With r²SCAN, we obtain for LaKTeO5 (Pnma) a theoretical least direct gap of 2.36 eV. Calculations on Ca3Ga2V3O12 (Ia-3d) with r²SCAN yield a shear modulus of 67 GPa and a Young's modulus of 174 GPa. With HSE, we obtain for Ge4As2Te7 (R3m) a theoretical least direct gap of 0.50 eV. With r²SCAN, we obtain for the (105) face of W4V (I4/mmm) a work function of 4.82 eV. Calculations on AuMgCaI5 (C2/m) with r2SCANh yield a magnetic moment of 0.00 μB/atom. Calculations on RbSr2La2BiCu3O10 (P-1) with r²SCAN yield a density of 6.33 g/cm³, an energy above competing phases of 27 meV/atom and a cohesive energy of 5.03 eV/atom. With r2SCAN+rVV10, we obtain for the (110) surface of HfSiO4 (I41/amd) a surface energy of 1.74 J/m2. Calculations on the (10-11) face of Al2Ac (P6/mmm) with r²SCAN yield a work function of 3.54 eV. With r²SCAN, we obtain for InZn5Te6 (R3m) a formation energy of -0.52 eV/atom. Calculations on FeCoGa2 (P4/mmm) with r²SCAN yield a shear modulus of 47 GPa and a Young's modulus of 128 GPa. With r²SCAN, we obtain for the (101) surface of Pd2GaSi (P21) a surface energy of 0.89 J/m2. Calculations on Ba3PS (P3m1) with r2SCAN+rVV10 yield a density of 3.76 g/cm³, an energy above competing phases of 95 meV/atom, a cohesive energy of 4.20 eV/atom and a states at Fermi level of 0.14 per eV per atom.